{"formula": "CoNiZn2", "sg": "P4/mmm", "xc": "r2SCAN", "Curie–Weiss temperature [K]": -476}
{"formula": "Cs2ZnCrS4", "sg": "Fddd", "xc": "r2SCAN+rVV10", "Curie–Weiss temperature [K]": -9.1}
{"formula": "KNaGdTaO5", "sg": "P4/nmm", "xc": "r2SCAN", "Curie–Weiss temperature [K]": -0.088}
{"formula": "Rb3AgCo2Cl8", "sg": "P-3m1", "xc": "r2SCAN+U+rVV10", "Curie–Weiss temperature [K]": -28}
{"formula": "Cs3MnO4", "sg": "Imm2", "xc": "r2SCAN+U", "Curie–Weiss temperature [K]": 0.27}
{"formula": "Sc6IrO12", "sg": "R-3", "xc": "r2SCAN", "Curie–Weiss temperature [K]": -27}
{"formula": "NaFe2(SO3)2(OH)·H2O", "sg": "P-1", "xc": "r2SCAN+U+rVV10", "Curie–Weiss temperature [K]": -43}
{"formula": "NiPS", "sg": "Pmn21", "xc": "r2SCAN", "Curie–Weiss temperature [K]": 125}